We ran DFT (PBEsol) on CuAu-ordered Ga2AsSb (+1% uniaxial strain along [001]) and found that its strain energy per atom is 0.540 meV atom⁻¹ and its σ (uniaxial, tension positive) is 0.681 GPa.

We ran DFT (PBEsol) on CoNiSi2 (space group No. 4) (-3.6% uniaxial strain along [100]) and found that its unit-cell edge length a is 4.255 angstrom, its cell parameter along the b axis is 4.472 angstrom, its lattice parameter c is 4.478 angstrom, its density is 6.774 g cm⁻³, its mean nearest-neighbor separation is 2.285 angstrom and its smallest first-neighbour distance of nickel is 2.287 angstrom.